Simulation summary

wurtzite Al0.67Sc0.33N with Y on 12.5% of the cation sites, stress-free, one quasi-random Al26Sc16Y6N48 cell, single domain; DFT-PBEsol (remark: not checked against measurements); piezoelectric constant e33: 3.03 C/m2; piezoelectric constant e31: -0.83 C/m2; piezoelectric constant e15: -0.24 C/m2; thin-film piezoelectric stress constant e31,f (clamped): -3.25 C/m2